Calculated properties

* K₄AtBr₃ (Cmmm): r²SCAN+rVV10 d_NN(K–Br) 3.25 Å, d_NN(K–At) 3.46 Å
* Ca6In2NSe (Fm-3m): r²SCAN+rVV10 d_NN(Ca–N) 2.39 Å, d_NN(Ca–Se) 2.79 Å, d_NN(Ca–In) 3.67 Å
* GaPCl (R-3m): r²SCAN+rVV10 d_NN(Ga–Cl) 2.12 Å, nearest-neighbour spacing d(P–P) 2.20 Å
* C3H5NO3 (P21/c): r²SCAN+rVV10 d_NN(H–N) 1.02 Å, d_NN(H–O) 1.04 Å, d_NN(C–H) 1.09 Å, d_NN(C–O) 1.22 Å
* Ca₂CuZn (P4/mmm): DFT-r2SCAN d_NN(Ca–Cu) 3.11 Å, d_NN(Ca–Zn) 3.11 Å
* Ca₃La₅Te₈ (R-3m): r²SCAN+rVV10 d_NN(Ca–Te) 3.16 Å, d_NN(La–Te) 3.21 Å
* Rb4Ga2S5 (P-1): r²SCAN+rVV10 d_NN(Ga–S) 2.20 Å, d_NN(Rb–S) 3.16 Å
* MnCoRuSn (F-43m): DFT-r2SCAN d_NN(Co–Sn) 2.66 Å, d_NN(Mn–Ru) 2.66 Å